DFT results

Task: estimate the AM05 result for Sr2HfRuO6 (I4/m).
Answer: D(E) averaged from about 0.2 eV below to about 0.2 eV above E_F 0.288 states/eV per atom, spin polarization P close to the Fermi level -86.55 % and highest spin magnetic moment among all atomic sites 1.314 μB

Q: What does r²SCAN give for rhombohedral Cd3SSe2 (R3)?
A: The directional harmonic mean hole mass ⟨1/m_h*⟩⁻¹ is 0.305 m₀.